DFT results

Task: estimate the r2SCAN+rVV10 result for the reaction In-O-H* + Sn(NMe2)4 → In-O-Sn(NMe2)3* + HNMe2 (next cycle's ligand exchange; following O-H* + InMe3 → O-InMe2* + CH4 and then O-InMe2* + H2O → O-InMe(OH)* + CH4 and then O-InMe(OH)* + H2O → O-In(OH)2* + CH4; the grafted In is bonded to one O and one OH of the surface) on (101) face of α-cristobalite (SiO$_{2}$) bearing 4.9 single silanols (≡Si–OH) per square nanometre (1.63 nm² cell) (remark: the starting surface has a lower form).
Answer: highest occupied orbital energy E$_{HOMO}$ of the unreacted slab (vacuum level at zero) -7.62 eV, E$_{LUMO}$ − E$_{vac}$ of the slab before reaction -2.60 eV and outward dipole change Δμ per cell (TS − initial surface) 0.49 e Å

Q: What does r2SCAN+rVV10 give for the reaction Si-H* + AlMe3 → Si-AlMe2* + CH4 (ligand exchange on a hydrogen-ended surface) on 4H-SiC(0001), with one H on each top Si atom (0.98 nm² cell) (remark: on the hexagonally stacked one of this polytype's two terraces)?
A: The highest occupied orbital energy E$_{HOMO}$ of the unreacted slab (vacuum level at zero) is -6.13 eV, the E$_{LUMO}$ − E$_{vac}$ of the slab before reaction is -3.29 eV and the outward dipole change Δμ per cell (TS − initial surface) is 0.15 e Å.

Q: What does r2SCAN+rVV10 give for the reaction Si-H* + AlMe3 → Si-AlMe2* + CH4 (ligand exchange on a hydrogen-ended surface) on Si(110), with one H on each top Si atom (1.25 nm² cell) (remark: its k-points omit Γ, so the gap may be too wide)?
A: The highest occupied orbital energy E$_{HOMO}$ of the unreacted slab (vacuum level at zero) is -5.31 eV, the E$_{LUMO}$ − E$_{vac}$ of the slab before reaction is -3.23 eV and the highest occupied level of the slab relative to the vacuum level after the reaction and removal of any gaseous product is -5.12 eV.

Task: estimate the r2SCAN+rVV10 result for the reaction O-H* + TiCl4 → O-TiCl3* + HCl (first ligand exchange) on AlN(10$\bar{1}$0) with OH and H coadsorbed on all surface Al and N sites, respectively (one per site) (0.93 nm² cell) (remark: other bonds change too).
Answer: highest occupied level of the slab relative to the vacuum level after the reaction and removal of any gaseous product -7.72 eV, lowest unoccupied orbital energy of the slab on the vacuum scale after the step, once any gaseous product has left -4.42 eV and outward dipole moment change Δμ per cell after the reaction step, relative to the surface before it, excluding any gas-phase product -0.57 e Å

Task: estimate the r2SCAN+rVV10 result for the reaction N-SiI3* + NH3 → N-SiI2(NH2)* + HI (co-reactant's ligand exchange; following N-H* + SiI4 → N-SiI3* + HI; the grafted Si is bonded to one NH of the surface) on NH$_{2}$/NH-terminated β-Si$_{3}$N$_{4}$(0001) (6.0 and 6.0 nm⁻², respectively) (1.50 nm² cell).
Answer: highest occupied orbital energy E$_{HOMO}$ of the unreacted slab (vacuum level at zero) -4.91 eV, E$_{LUMO}$ − E$_{vac}$ of the slab before reaction -2.58 eV, highest occupied level of the slab relative to the vacuum level after the reaction and removal of any gaseous product -4.93 eV and lowest unoccupied orbital energy of the slab on the vacuum scale after the step, once any gaseous product has left -1.61 eV

Task: estimate the r2SCAN+rVV10 result for the etch step (*Ge)GeCl3 + H(g) → *Ge• + GeHCl3(g) (H• breaking the last Ge-Ge back bond; once the site has reacted with 2 Cl2) on Cl-terminated Si$_{0.5}$Ge$_{0.5}$(100)-(2×1) with one Cl per dimer atom (at a site with one Ge that starts bonded to Cl at 2.17, Cl at 2.17, Cl at 2.19 and Ge at 2.57 Å, whose 2.57 Å bond breaks, 1.22 nm² cell) (remark: includes the strain of a crowded layer; its k-points omit Γ, so the gap may be too wide; one random arrangement of the alloy).
Answer: slab valence band maximum (VBM) including surface states, relative to vacuum, before reaction -6.58 eV and vacuum-aligned LUMO level of the starting slab -5.00 eV

Task: estimate the r2SCAN+rVV10 result for the etch step (*Ge)(*GeH)2GeBr + H2O(g) → (*Ge)(*GeH)GeBr(OH) + *GeH2 (H2O breaking the Ge-Ge chain bond) on Ge(110) surface with each topmost Ge atom bonded to one H atom (1.36 nm² cell) (remark: its k-points omit Γ, so the gap may be too wide).
Answer: slab valence band maximum (VBM) including surface states, relative to vacuum, before reaction -5.20 eV and vacuum-aligned LUMO level of the starting slab -3.09 eV

Task: estimate the r2SCAN+rVV10 result for the reaction O-H* + O-W(NtBu)2(NMe2)* → (O)2W(NtBu)2* + HNMe2 (later ligand exchange; following O-H* + W(NtBu)2(NMe2)2 → O-W(NtBu)2(NMe2)* + HNMe2; the grafted W is bonded to one O and two OH of the surface) on hydroxylated α-Al2O3(0001), with 15.3 bridging OH per nm² (1.37 nm² cell).
Answer: highest occupied orbital energy E$_{HOMO}$ of the unreacted slab (vacuum level at zero) -4.46 eV, E$_{LUMO}$ − E$_{vac}$ of the slab before reaction -0.90 eV and outward dipole change Δμ per cell (TS − initial surface) 0.20 e Å